DFT results

Crystal & Symmetry & Theory & Result & lab value \\
\hline
sodium manganese germanide NaMn$_6$Ge$_6$ & No. 191 & DFT (PBE) & crystallographic density D$_x$ 6.94 g/cc; crystal binding energy relative to isolated atoms 3.71 eV/atom; N(E$_F$) 0.52 per eV per atom & - \\
nickel cobalt oxide Ni$_3$CoO$_4$ & No. 221 & r2SCAN meta-GGA & crystallographic density D$_x$ 6.74 g/cc; crystal binding energy relative to isolated atoms 4.79 eV/atom & - \\
lead iron vanadium oxide PbFeVO$_5$ & No. 15 & r²SCAN+U & crystallographic density D$_x$ 6.09 g/cc & - \\
Eu(N$_3$)F & No. 129 & r2SCAN meta-GGA & crystallographic density D$_x$ 5.11 g/cc; energy relative to competing phases 124 meV atom⁻¹; crystal binding energy relative to isolated atoms 4.84 eV/atom & - \\
NiAsP & No. 9 & DFT (PBE) & crystallographic density D$_x$ 5.51 g/cc; energy relative to competing phases 83 meV atom⁻¹; crystal binding energy relative to isolated atoms 3.99 eV/atom & - \\
cobalt difluoride (CoF$_2$) & No. 164 & r²SCAN+U & crystallographic density D$_x$ 4.62 g/cc & CoF2 (P42/mnm): density 4.46 g/cm³ (298 K) \\
potassium thallium chromium fluoride KTl$_2$CrF$_6$ & No. 225 & r²SCAN+U & crystallographic density D$_x$ 5.98 g/cc & - \\
BiMgO$_2$I & No. 99 & r²SCAN+rVV10 & crystallographic density D$_x$ 6.29 g/cc; energy relative to competing phases 106 meV atom⁻¹; crystal binding energy relative to isolated atoms 4.07 eV/atom & - \\
cesium barium telluride Cs$_2$BaTe$_2$ & No. 164 & r2SCAN meta-GGA & crystallographic density D$_x$ 4.30 g/cc; energy relative to competing phases 104 meV atom⁻¹; crystal binding energy relative to isolated atoms 3.07 eV/atom & - \\
Mg6Sn2Ge & P-3m1 & r2SCAN meta-GGA & crystallographic density D$_x$ 3.46 g/cc; energy relative to competing phases 14 meV atom⁻¹; crystal binding energy relative to isolated atoms 2.57 eV/atom & - \\
praseodymium zinc germanide Pr$_2$Zn$_6$Ge$_3$ & No. 189 & r2SCAN meta-GGA & crystallographic density D$_x$ 7.18 g/cc; energy relative to competing phases -18 meV atom⁻¹; N(E$_F$) 0.12 per eV per atom & - \\
carbonyl sulphide (COS) & No. 160 & rev-vdW-DF2 & crystallographic density D$_x$ 1.57 g/cc; energy relative to competing phases 160 meV atom⁻¹ & - \\